DFT results

We ran HSE06+BSE on β-KrF<sub>2</sub> (under 8 GPa pressure) and found that its E<sub>b</sub> (lowest direct exciton) is 3.474 eV and its energy of the lowest optically active exciton is 2.876 eV.

When cristobalite-type GeO<sub>2</sub> [P4<sub>1</sub>2<sub>1</sub>2, no. 92] (+2.4% biaxial strain parallel to (100), zero out-of-plane strain) is calculated with HSE06+BSE, the E<sub>b</sub> (lowest direct exciton) is 1.056 eV and the n<sub>BSE</sub>(589 nm) is 1.726. As measured, unstrained GeO2 (quartz, P3121) has a refractive index of 1.735.